According to transition-state theory on r2SCAN+rVV10, the reaction Si-O + NH3 → Si-NH2 + H-O of one molecule with one Si-O bond in SiCO glass without hydrogen (carbon content 9 at.%, represented by Si42C10O64) (local geometry of one site picked for low-energy transition and final states: 1.68 Å bond from the attacked Si (3 O and 1 C ligands) to the leaving O (bound to 2 Si, 125° apart)) (remark: not checked against measurements; the glass is a bond-switching model; no tunnelling or back reaction) has a lg A at 900 °C (prefactor A in s⁻¹, incl. ZPVE contribution) of 12.8.
According to transition-state theory on r2SCAN+rVV10, the reaction Si-CH3 + CH3OH → Si-OCH3 + CH4 of one molecule with one Si-CH3 bond in hydrogenated amorphous silicon carbonitride (SiCN:H) with 39% H (modelled as Si36N22C28H54) (at one 1.86 Å bond picked for a low transition state, with the attacked Si bonded to 2 N and 2 C, and the leaving C to 3 H and 1 Si at angles of 110°, 111° and 112° to the bond) (remark: not checked against measurements; the glass is a bond-switching model; no tunnelling or back reaction) has a lg A at 900 °C (prefactor A in s⁻¹, incl. ZPVE contribution) of 12.4.
According to transition-state theory on r2SCAN+rVV10, the reaction Si-N + HF → Si-F + H-N of one molecule with one Si-N bond in vitreous Si4O5N2 (one representative bond, length 1.73 Å, reacting Si center with 2 O and 2 N neighbors, departing N with 3 Si at 107° and 129° relative to the bond) (remark: not checked against measurements; a learned potential made the glass; the attacked bond doesn't fully break; no tunnelling or back reaction) has a lg A at 900 °C (prefactor A in s⁻¹, incl. ZPVE contribution) of 12.3.
At the transition-state theory on r2SCAN+rVV10 level, the reaction Ti-O + H2 → Ti-H + H-O of one molecule with one Ti-O bond in vitreous TiO2 (single reaction site picked for a low TS: breaking bond 1.83 Å, first shell of attacked Ti 6 O, first shell of leaving O 2 Ti, angle at leaving atom 146°) (remark: not checked against measurements; a learned potential made the glass; other bonds change too; reducing the cations instead may be far more favourable; the attacked bond doesn't fully break; a higher saddle may lie on the way; no tunnelling or back reaction) shows a lg A at 25 °C (prefactor A in s⁻¹, incl. ZPVE contribution) of 13.1, a lg A at 400 °C (prefactor A in s⁻¹, incl. ZPVE contribution) of 12.6 and a lg A at 900 °C (prefactor A in s⁻¹, incl. ZPVE contribution) of 12.3.
According to transition-state theory on r2SCAN+rVV10, the reaction Si-O + H2O → Si-OH + H-O of one molecule with one Si-O bond in vitreous SiO2 (one representative site, d(Si–O) = 1.63 Å, ∠Si–O–Si = 142°, attacked Si bound to 4 O, leaving O to 2 Si) (remark: not checked against measurements; a learned potential made the glass; rough, as the saddle's unstable mode wasn't resolved; no tunnelling or back reaction) has a lg A at 900 °C (prefactor A in s⁻¹, incl. ZPVE contribution) of 10.8.
According to transition-state theory on r2SCAN+rVV10, the reaction Si-N + H2O → Si-OH + H-N of one molecule with one Si-N bond in non-crystalline SiOCN with 11 atom % H (represented by Si40O40N18C10H14) (for one 1.75 Å Si–N linkage singled out for a low-lying reaction product, its attacked Si joined to 2 O and 2 N and its outgoing N bridging 3 Si at 125° and 126° to the linkage) (remark: not checked against measurements; the glass is a bond-switching model; no tunnelling or back reaction) has a lg A at 900 °C (prefactor A in s⁻¹, incl. ZPVE contribution) of 11.8.
According to transition-state theory on r2SCAN+rVV10, the reaction Si-N + NH3 → Si-NH2 + H-N of one molecule with one Si-N bond in hydrogenated amorphous silicon carbon nitride (SiCN:H) with 21 at.% H (model composition Si46N32C26H28) (local environment of one typical 1.73 Å bond: 1 H, 2 N and 1 C around the attacked Si, 3 Si around the departing N, with angles of 123° and 126° to the bond at the latter) (remark: not checked against measurements; the glass is a bond-switching model; other bonds change too; includes the molecule's move from another atom, where it may react more easily; the attacked bond doesn't fully break; no tunnelling or back reaction) has a lg A at 25 °C (prefactor A in s⁻¹, incl. ZPVE contribution) of 15.4, a lg A at 400 °C (prefactor A in s⁻¹, incl. ZPVE contribution) of 14.2 and a lg A at 900 °C (prefactor A in s⁻¹, incl. ZPVE contribution) of 13.8.
According to transition-state theory on r2SCAN+rVV10, the reaction P=O + HF → P(F)-OH of one molecule with one P=O bond in borophosphosilicate glass with three B and two P to 14 Si (modelled as Si28B6P4O75) (at one 1.46 Å bond picked for a low transition state and for a low product, with the attacked P bonded to 4 O, and the double bond's O to 1 P) (remark: not checked against measurements; the glass is a bond-switching model; other bonds change too; the highest of 2 saddles; no tunnelling or back reaction) has a lg A at 25 °C (prefactor A in s⁻¹, incl. ZPVE contribution) of 13.6, a common logarithm of the rate constant in s⁻¹ at T = 400 °C, given a molecule neighboring the bond of 9.0, a log10 of the reaction rate per bond in s⁻¹ at 400 °C, in equilibrium with the gas at 1 bar of 5.3, a lg A at 400 °C (prefactor A in s⁻¹, incl. ZPVE contribution) of 12.9, a common logarithm of the rate constant in s⁻¹ at T = 900 °C, given a molecule neighboring the bond of 10.5 and a log10 of the reaction rate per bond in s⁻¹ at 900 °C, in equilibrium with the gas at 1 bar of 5.3.